At the rev-vdW-DF2//r2SCAN+rVV10 level, the reaction N-H* + HfCp(NMe2)3 → N-Hf(C5H5)(NMe2)2* + HNMe2 (HfCp(NMe2)3 = (cyclopentadienyl)tris(dimethylamido)hafnium) on SiO2(101) (α-cristobalite, NH2 coverage 4.9 nm⁻²) (1.63 nm² supercell) (remark: r2SCAN+rVV10 missed its lab check on barriers; the slab has a lower form; the surface is metastable, as it has a lower form) shows a transition-state energy relative to the adsorbed state of 0.61 eV and a TS energy relative to separated reactants of -0.16 eV.